Relaxed structures from a DFT study of Hg on Zn's site at the perfect basal screw dislocation in ZnO (P63mc)

They can include metastable forms and reference structures, such as a clean host or a free molecule. Learned potentials proposed many of the starting structures, and made any amorphous part.

The defect in the dipole's cell (HgO288Zn287, charge -2), relaxed in r2SCAN:
576
Lattice="16.8602 -15.5683 1.6174 16.7856 15.5684 -1.618 0 0 12.941" pbc="T T T"
O 23.566 7.499 -0.704
Zn 10.483 8.08 -0.649
O 12.35 7.467 -0.465
Zn 21.709 8.113 -0.486
O 21.712 10.091 -0.472
Zn 12.351 10.681 -0.479
O 21.717 4.888 -0.387
Zn 12.358 5.493 -0.393
O 17.963 7.486 -0.385
Zn 16.094 8.102 -0.379
O 16.097 10.077 -0.388
Zn 17.965 10.701 -0.382
O 16.103 4.884 -0.298
Zn 17.97 5.512 -0.291
O 17.96 12.676 -0.305
Zn 16.089 13.293 -0.3
O 12.335 2.276 -0.179
Zn 21.704 2.914 -0.216
O 17.954 2.291 -0.115
Zn 16.09 2.912 -0.116
O 16.139 -0.3 0.139
Zn 18.008 0.324 0.14
O 21.762 -0.306 0.21
Zn 12.383 0.315 0.199
O 3.931 2.284 0.206
Zn 30.114 2.906 0.16
O 18.003 -2.892 0.316
Zn 16.134 -2.273 0.303
Zn 23.617 0.326 0.325
O 26.463 2.205 0.251
O 12.391 -2.902 0.382
Zn 21.751 -2.278 0.413
O 10.539 -0.305 0.412
Zn 7.712 2.858 0.46
O 23.614 -2.891 0.63
Zn 10.531 -2.27 0.579
O 7.713 4.835 0.59
Zn 26.403 5.511 0.571
O 10.533 -5.485 0.664
Zn 23.619 -4.868 0.665
O 27.349 -5.512 0.95
Zn 24.516 8.071 0.933
Zn 6.796 -4.864 0.963
O 6.787 -2.881 1.007
Zn 27.349 -2.285 1.046
O 24.538 5.068 1.004
Zn 9.547 5.467 1.009
O 9.543 7.446 0.97
O 20.77 7.489 1.132
O 13.293 10.066 1.138
Zn 20.771 10.706 1.147
O 29.211 -2.915 1.234
Zn 4.926 -2.275 1.22
O 27.353 -0.326 1.223
O 13.301 4.874 1.224
Zn 20.781 5.513 1.232
O 15.158 7.478 1.238
Zn 13.289 8.092 1.153
Zn 18.903 8.106 1.233
O 18.903 10.083 1.234
Zn 15.157 10.695 1.232
Zn 6.781 0.347 1.287
O 9.485 2.241 1.257
O 18.913 4.889 1.323
Zn 15.164 5.504 1.319
O 15.154 12.668 1.316
Zn 18.898 13.298 1.314
O 4.936 -0.3 1.429
Zn 29.195 0.31 1.417
O 20.773 2.293 1.431
Hg 24.506 2.817 1.36
Zn 13.284 2.906 1.44
O 32.958 -0.303 1.481
Zn 1.179 0.323 1.49
O 15.148 2.287 1.499
Zn 18.904 2.915 1.494
O 15.197 -13.283 1.734
Zn 18.934 -12.653 1.746
O 13.334 -0.306 1.819
O 18.953 -0.295 1.759
Zn 15.196 0.319 1.754
Zn 20.826 0.336 1.823
O 29.185 2.272 1.787
Zn 4.877 2.912 1.825
O 18.947 -10.681 1.913
Zn 15.207 -10.064 1.911
O 15.197 -2.897 1.922
Zn 18.944 -2.268 1.93
Zn 27.329 2.888 1.933
O 13.343 -10.692 1.996
Zn 20.813 -10.061 2.001
O 15.201 -8.089 1.995
Zn 18.943 -7.469 2.005
O 18.943 -5.495 2.005
Zn 15.202 -4.871 2.004
O 20.802 -2.912 2.024
Zn 13.329 -2.275 1.997
O 24.578 -0.274 2.043
Zn 9.548 0.328 2.02
O 20.811 -8.087 2.106
Zn 13.332 -7.47 2.078
O 13.336 -5.495 2.095
Zn 20.813 -4.885 2.092
O 6.707 2.247 2.051
O 9.602 -8.074 2.25
O 9.574 -2.894 2.199
Zn 24.558 -2.254 2.242
O 27.331 4.851 2.195
Zn 6.761 5.47 2.211
Zn 24.551 -7.487 2.302
O 24.553 -5.508 2.284
Zn 9.584 -4.874 2.283
O 7.733 -5.503 2.578
Zn 26.406 -4.878 2.568
Zn 7.742 -2.255 2.631
O 10.505 4.851 2.626
O 23.562 7.499 2.567
Zn 10.483 8.081 2.585
O 26.389 -2.903 2.66
Zn 23.569 5.521 2.665
O 3.98 -2.886 2.836
Zn 26.355 0.327 2.837
Zn 12.358 5.493 2.841
O 12.349 7.468 2.77
O 17.964 7.486 2.849
Zn 21.704 8.115 2.754
O 16.097 10.077 2.848
O 21.712 10.092 2.765
Zn 12.349 10.687 2.755
Zn 30.144 -2.28 2.854
O 7.791 -0.281 2.863
Zn 10.481 2.89 2.875
O 16.103 4.884 2.936
O 21.708 4.895 2.862
Zn 17.97 5.511 2.937
Zn 16.095 8.102 2.855
Zn 17.965 10.701 2.853
O 17.96 12.676 2.93
Zn 16.09 13.294 2.935
O 30.152 -0.311 3.031
O 2.124 -0.298 3.104
Zn 3.989 0.332 3.055
Zn 32.012 0.316 3.1
O 23.377 2.159 3.136
O 12.336 2.275 3.055
O 17.957 2.292 3.113
Zn 16.091 2.912 3.115
Zn 21.602 2.935 3.108
O 17.998 -13.279 3.363
Zn 16.132 -12.658 3.352
O 16.139 -0.301 3.373
Zn 12.384 0.315 3.433
Zn 18.008 0.324 3.374
O 3.932 2.283 3.44
Zn 30.119 2.909 3.401
O 16.143 -10.686 3.529
Zn 18.009 -10.062 3.531
O 18.003 -2.895 3.548
Zn 16.135 -2.273 3.538
O 21.71 -0.344 3.46
O 21.752 -10.684 3.618
Zn 12.4 -10.071 3.614
O 18.005 -8.088 3.624
Zn 16.138 -7.466 3.612
O 16.14 -5.492 3.622
Zn 18.008 -4.869 3.621
O 12.391 -2.904 3.617
O 10.539 -0.305 3.646
O 26.292 2.252 3.567
O 12.392 -8.095 3.694
Zn 21.757 -7.476 3.723
O 21.755 -5.497 3.715
Zn 12.394 -4.877 3.71
Zn 21.73 -2.308 3.651
Zn 23.566 0.259 3.67
Zn 7.713 2.858 3.694
Zn 10.531 -2.27 3.811
O 7.713 4.835 3.824
Zn 26.366 5.469 3.812
O 23.612 -8.119 3.921
Zn 10.527 -7.47 3.88
O 10.532 -5.492 3.907
Zn 23.617 -4.866 3.9
O 23.606 -2.887 3.869
O 27.349 -5.511 4.182
Zn 6.795 -4.865 4.193
O 6.787 -2.883 4.241
Zn 9.547 5.469 4.243
O 9.543 7.447 4.204
Zn 24.52 8.104 4.177
Zn 27.345 -2.269 4.278
O 24.535 4.836 4.264
O 27.35 -0.303 4.443
O 20.764 7.493 4.372
Zn 13.288 8.094 4.387
O 13.292 10.068 4.371
Zn 20.772 10.703 4.385
O 29.204 -2.909 4.468
Zn 4.927 -2.276 4.456
Zn 6.781 0.348 4.521
O 9.485 2.241 4.491
Zn 24.543 2.862 4.536
O 13.3 4.874 4.458
Zn 20.765 5.522 4.483
O 15.158 7.479 4.472
Zn 18.897 8.108 4.47
O 18.903 10.084 4.47
Zn 15.156 10.696 4.466
Zn 18.9 13.297 4.548
Zn 29.199 0.314 4.648
O 18.899 4.895 4.561
Zn 15.164 5.504 4.552
O 15.153 12.67 4.55
O 4.937 -0.301 4.664
O 32.96 -0.303 4.715
Zn 1.18 0.322 4.724
O 15.149 2.287 4.732
O 20.694 2.276 4.722
Zn 13.283 2.906 4.673
Zn 18.852 2.924 4.754
O 15.197 -13.284 4.971
Zn 18.935 -12.654 4.981
O 18.926 -0.308 5.004
Zn 15.196 0.319 4.989
O 29.165 2.277 5.014
O 18.947 -10.681 5.148
Zn 15.206 -10.063 5.146
O 13.334 -0.306 5.054
Zn 20.792 0.324 5.07
Zn 4.878 2.912 5.059
O 13.342 -10.691 5.232
Zn 20.813 -10.06 5.236
O 15.202 -8.089 5.231
Zn 18.943 -7.468 5.24
O 18.941 -5.494 5.241
Zn 15.201 -4.872 5.238
O 15.197 -2.898 5.156
Zn 13.328 -2.276 5.232
Zn 18.935 -2.277 5.17
Zn 27.314 2.901 5.173
O 20.81 -8.087 5.341
Zn 13.333 -7.471 5.31
O 13.336 -5.497 5.329
Zn 20.812 -4.884 5.336
O 20.797 -2.91 5.28
O 24.603 -0.306 5.299
Zn 9.549 0.328 5.254
O 6.708 2.248 5.286
O 9.575 -2.886 5.435
O 27.331 4.862 5.434
Zn 6.762 5.469 5.445
O 9.581 -8.116 5.489
Zn 24.551 -7.485 5.537
O 24.554 -5.506 5.519
Zn 9.588 -4.862 5.519
Zn 24.561 -2.275 5.491
O 7.735 -5.486 5.817
Zn 26.41 -4.879 5.803
O 23.572 7.462 5.787
Zn 10.483 8.081 5.821
O 26.4 -2.905 5.893
Zn 7.741 -2.252 5.865
O 10.504 4.851 5.86
Zn 23.579 5.483 5.877
O 12.349 7.468 6.004
Zn 21.717 8.103 5.989
O 21.717 10.082 6
Zn 12.35 10.687 5.99
O 3.981 -2.889 6.072
Zn 30.143 -2.278 6.087
O 7.791 -0.279 6.098
Zn 26.367 0.335 6.073
O 23.513 2.238 6.138
Zn 10.48 2.889 6.109
O 21.712 4.886 6.091
Zn 12.357 5.494 6.075
O 17.961 7.488 6.087
Zn 16.092 8.104 6.091
O 16.097 10.078 6.082
Zn 17.964 10.701 6.089
O 16.097 4.886 6.172
Zn 17.962 5.515 6.18
O 17.962 12.676 6.164
Zn 16.091 13.294 6.168
O 2.126 -0.299 6.338
O 30.154 -0.308 6.26
Zn 3.99 0.333 6.289
Zn 32.015 0.318 6.333
O 12.335 2.276 6.289
Zn 21.687 2.911 6.304
O 17.93 2.288 6.37
Zn 16.072 2.915 6.359
O 17.999 -13.28 6.598
Zn 16.135 -12.656 6.586
O 16.128 -0.304 6.613
Zn 17.995 0.322 6.62
Zn 30.116 2.911 6.625
O 21.749 -0.309 6.69
Zn 12.384 0.316 6.667
O 3.934 2.284 6.675
O 16.144 -10.685 6.763
Zn 12.399 -10.066 6.847
Zn 18.01 -10.06 6.766
Zn 16.138 -7.466 6.847
O 17.997 -2.896 6.791
Zn 16.13 -2.275 6.775
O 26.307 2.26 6.79
O 21.753 -10.684 6.852
O 12.391 -8.092 6.927
O 18.006 -8.086 6.86
O 16.138 -5.491 6.857
Zn 12.392 -4.88 6.944
Zn 18.007 -4.87 6.859
O 12.389 -2.906 6.851
Zn 21.746 -2.279 6.888
O 10.539 -0.302 6.882
Zn 23.594 0.346 6.875
Zn 7.712 2.858 6.929
Zn 21.757 -7.478 6.959
O 21.756 -5.501 6.954
Zn 10.532 -2.266 7.048
Zn 10.524 -7.479 7.105
O 10.53 -5.5 7.137
Zn 23.617 -4.871 7.14
O 23.606 -2.895 7.113
O 7.713 4.836 7.059
Zn 26.375 5.483 7.053
O 23.613 -8.12 7.155
O 27.35 -5.511 7.417
Zn 6.792 -4.854 7.432
O 9.545 7.444 7.439
Zn 24.517 8.095 7.402
O 6.786 -2.875 7.478
Zn 27.349 -2.269 7.512
O 24.545 4.855 7.493
Zn 9.548 5.466 7.479
O 20.769 7.487 7.604
Zn 13.287 8.093 7.622
O 13.294 10.067 7.605
Zn 20.773 10.7 7.618
O 29.209 -2.909 7.703
Zn 4.924 -2.272 7.692
O 27.361 -0.303 7.672
O 9.485 2.243 7.727
Zn 24.551 2.879 7.675
O 13.297 4.875 7.694
Zn 20.771 5.511 7.709
O 15.156 7.48 7.708
Zn 18.903 8.107 7.704
O 18.904 10.083 7.705
Zn 15.157 10.696 7.701
Zn 6.781 0.349 7.757
O 18.903 4.892 7.794
Zn 15.159 5.506 7.79
O 15.158 12.669 7.785
Zn 18.899 13.296 7.785
O 4.936 -0.298 7.901
O 32.964 -0.303 7.946
Zn 29.207 0.316 7.883
O 20.736 2.284 7.92
Zn 13.274 2.908 7.912
Zn 1.184 0.322 7.958
O 15.137 2.286 7.974
Zn 18.885 2.918 7.977
O 15.194 -13.282 8.202
Zn 18.938 -12.653 8.214
O 18.943 -0.301 8.236
Zn 15.19 0.318 8.229
O 29.173 2.279 8.243
O 13.329 -0.308 8.29
Zn 20.81 0.335 8.301
Zn 4.877 2.912 8.296
O 18.948 -10.681 8.382
Zn 15.207 -10.061 8.379
O 15.194 -2.898 8.394
Zn 18.941 -2.273 8.404
Zn 27.322 2.906 8.397
O 13.343 -10.689 8.463
Zn 20.815 -10.062 8.471
O 15.201 -8.087 8.465
Zn 13.333 -7.469 8.543
Zn 18.946 -7.465 8.475
O 18.946 -5.49 8.477
Zn 15.201 -4.871 8.474
O 20.805 -2.897 8.511
Zn 13.326 -2.277 8.467
O 24.608 -0.285 8.514
Zn 9.549 0.331 8.49
O 6.707 2.248 8.521
O 20.81 -8.089 8.577
O 13.335 -5.495 8.564
Zn 20.816 -4.872 8.569
O 9.584 -8.105 8.723
O 9.574 -2.889 8.668
Zn 24.562 -2.253 8.721
O 27.338 4.867 8.669
Zn 6.762 5.468 8.682
Zn 24.552 -7.49 8.772
O 24.557 -5.512 8.754
Zn 9.587 -4.866 8.75
O 7.733 -5.493 9.047
Zn 26.409 -4.876 9.036
O 23.572 7.468 9.016
O 26.398 -2.902 9.124
Zn 7.743 -2.249 9.101
O 10.504 4.851 9.097
Zn 23.58 5.488 9.1
Zn 10.483 8.08 9.055
O 12.35 7.468 9.24
Zn 21.715 8.101 9.223
O 21.716 10.081 9.234
Zn 12.352 10.684 9.225
O 3.981 -2.891 9.306
Zn 30.149 -2.279 9.321
O 7.791 -0.277 9.334
Zn 26.374 0.334 9.301
O 23.527 2.252 9.276
Zn 10.478 2.89 9.348
O 21.715 4.892 9.325
Zn 12.357 5.494 9.313
O 17.962 7.488 9.319
Zn 16.093 8.103 9.326
O 16.096 10.078 9.318
Zn 17.964 10.701 9.323
O 16.098 4.885 9.406
Zn 17.963 5.513 9.41
O 17.96 12.676 9.4
Zn 16.09 13.294 9.406
O 30.167 -0.309 9.49
Zn 3.988 0.335 9.526
O 12.333 2.276 9.529
Zn 21.703 2.915 9.524
O 2.124 -0.299 9.575
Zn 32.025 0.319 9.567
O 17.94 2.29 9.589
Zn 16.08 2.914 9.588
O 18.003 -13.28 9.831
Zn 16.14 -12.654 9.814
O 16.135 -0.302 9.846
Zn 30.134 2.918 9.847
O 21.766 -0.298 9.922
Zn 12.382 0.316 9.905
Zn 18.003 0.325 9.85
O 3.931 2.285 9.911
O 16.147 -10.683 9.995
Zn 18.013 -10.057 10
O 18.001 -2.894 10.024
Zn 16.133 -2.273 10.009
O 26.326 2.259 10.008
O 21.753 -10.684 10.089
Zn 12.405 -10.061 10.081
O 18.008 -8.084 10.094
Zn 16.14 -7.464 10.081
O 16.141 -5.489 10.092
Zn 18.009 -4.867 10.094
O 12.389 -2.904 10.088
Zn 21.754 -2.27 10.121
O 10.538 -0.303 10.117
Zn 23.608 0.374 10.098
O 12.394 -8.087 10.161
Zn 21.756 -7.477 10.193
O 21.755 -5.501 10.185
Zn 12.394 -4.876 10.18
Zn 7.711 2.858 10.166
Zn 10.528 -7.47 10.338
O 23.609 -2.899 10.337
Zn 10.531 -2.267 10.282
O 7.713 4.835 10.295
Zn 26.379 5.496 10.284
O 23.612 -8.121 10.391
O 10.531 -5.492 10.37
Zn 23.618 -4.873 10.369
O 27.352 -5.512 10.649
Zn 24.52 8.109 10.628
Zn 6.792 -4.854 10.663
O 6.786 -2.875 10.71
Zn 27.357 -2.276 10.742
O 24.547 4.863 10.714
Zn 9.547 5.468 10.715
O 9.545 7.447 10.675
Zn 24.567 2.888 10.837
O 20.766 7.488 10.837
O 13.293 10.065 10.842
O 29.216 -2.913 10.937
Zn 4.924 -2.271 10.926
O 27.386 -0.313 10.888
O 13.3 4.874 10.93
Zn 20.768 5.513 10.939
O 15.158 7.478 10.944
Zn 13.289 8.091 10.858
Zn 18.9 8.106 10.938
O 18.904 10.083 10.94
Zn 15.156 10.696 10.937
Zn 20.773 10.703 10.85
Zn 6.78 0.349 10.993
O 9.483 2.241 10.964
O 18.9 4.896 11.027
Zn 15.164 5.504 11.026
O 15.154 12.669 11.022
Zn 18.899 13.297 11.02
O 4.935 -0.298 11.136
Zn 29.224 0.32 11.112
O 20.724 2.288 11.125
Zn 13.282 2.907 11.147
O 32.959 -0.302 11.188
Zn 1.18 0.322 11.196
O 15.146 2.288 11.209
Zn 18.878 2.923 11.201
O 15.209 -13.282 11.432
Zn 18.934 -12.653 11.451
O 13.333 -0.306 11.525
O 18.949 -0.3 11.467
Zn 15.195 0.32 11.462
Zn 20.815 0.343 11.527
O 29.207 2.281 11.464
Zn 4.876 2.912 11.531
O 18.946 -10.681 11.618
Zn 15.215 -10.059 11.614
O 15.196 -2.896 11.629
Zn 18.944 -2.271 11.637
Zn 27.357 2.918 11.596
O 13.351 -10.684 11.694
Zn 20.813 -10.062 11.707
O 15.205 -8.085 11.7
Zn 18.945 -7.464 11.712
O 18.947 -5.489 11.712
Zn 15.203 -4.87 11.709
O 20.808 -2.898 11.738
Zn 13.328 -2.276 11.703
O 24.647 -0.317 11.719
Zn 9.548 0.327 11.726
O 20.81 -8.089 11.812
Zn 13.337 -7.466 11.778
O 13.337 -5.492 11.799
Zn 20.817 -4.873 11.801
O 6.706 2.248 11.757
O 9.574 -2.884 11.903
Zn 24.574 -2.279 11.943
O 27.346 4.878 11.893
Zn 6.761 5.468 11.917
O 9.586 -8.094 11.955
Zn 24.552 -7.488 12.008
O 24.557 -5.509 11.989
Zn 9.589 -4.86 11.985
O 7.735 -5.48 12.278
Zn 26.413 -4.884 12.271
Zn 7.741 -2.253 12.337
O 23.473 2.166 12.336
O 10.504 4.851 12.332
Zn 23.57 5.517 12.304
O 26.41 -2.911 12.358
O 3.98 -2.889 12.54
Zn 26.412 0.314 12.517
Zn 30.143 -2.279 12.56
O 7.79 -0.28 12.569
Zn 10.48 2.889 12.582
O 30.152 -0.309 12.737
O 2.123 -0.299 12.811
Zn 3.988 0.333 12.761
Zn 32.013 0.317 12.807
O 17.999 -13.28 13.069
Zn 16.133 -12.657 13.057
O 16.144 -10.685 13.234
Zn 18.01 -10.06 13.236
O 21.752 -10.684 13.324
Zn 12.416 -10.059 13.314
O 18.006 -8.086 13.329
Zn 16.138 -7.464 13.319
O 16.141 -5.49 13.328
Zn 18.009 -4.866 13.328
O 12.399 -8.085 13.396
Zn 21.757 -7.478 13.427
O 21.758 -5.501 13.417
Zn 12.397 -4.875 13.416
O 23.613 -8.121 13.626
Zn 10.534 -7.462 13.57
